Be2GaGeN5Si (P21) was studied in r²SCAN, where its volume equals 9.3 Å³ per atom.
Within r2SCAN+rVV10, MgSnN2 (P-4m2) is found to have a volume of 13.8 Å³ per atom.
Co2Ni5Si (P4/mmm) was studied in r²SCAN, where its largest atomic moment equals 2.11 μB, its magnetisation equals 0.83 T, its size of the spin polarisation at Fermi level equals 58 % and its lead of parallel spins over the best other order equals 4 meV per magnetic atom.
Within r2SCAN+U, As2MnO6 (P63/mcm) is found to have a net moment of 0.00 μB per atom.
Within r2SCANh, Ag15BGaN32P15 (I-4) is found to have a volume of 10.8 Å³ per atom.
Within r²SCAN, B33 ZrNi (Cmcm) is found to have a bulk modulus of 147 GPa.
Ga2HfTeSe3 (P3m1) was studied in r2SCAN+rVV10, where its energy of formation equals -0.94 eV per atom.
Within r²SCAN, C4Sc3Ti3 (P-3m1) (remark: the magnetic order is undecided) is found to have a largest atomic moment of 0.05 μB, a magnetisation of 0.02 T and a size of the spin polarisation at Fermi level of 2 %.
Within r²SCAN, Ti2Si (Pnma) is found to have a density of 4.33 g/cm³, an energy above competing phases of 55 meV/atom, a cohesive energy of 5.34 eV/atom and a states at Fermi level of 0.57 per eV per atom.
B2HMoTeTi4 (P4/mbm) was studied in r²SCAN, where its energy of formation equals -0.60 eV per atom.
Within r²SCAN, KNb7O19Pd (Pc) is found to have a calculated band gap of 1.48 eV.
Within r²SCAN, Co2Ge3Tb3 (Cmcm) (remark: 4f moments left out) is found to have a net moment of 0.00 μB per atom.
Be2Sc (Fd-3m) was studied in r²SCAN, where its net moment equals 0.00 μB per atom.
B72Mg35Th (P6/mmm) was studied in LDA, where its volume equals 9.3 Å³ per atom.
Within r2SCAN+rVV10, NaPaSb2 (R-3m) is found to have a density of 6.61 g/cm³, an energy above competing phases of 87 meV/atom and a cohesive energy of 3.92 eV/atom.
Within r2SCAN+rVV10, Bi2HfNa2O10Ti2 (P21/c) is found to have a holes' least distance to the next band, among the states near their edge of 0.00 eV, a hole mass in the lightest direction of 3.16 mₑ, a distance from the holes' edge to the other spin's of 0.00 eV and a holes' distance to the next band at their edge of 0.13 eV.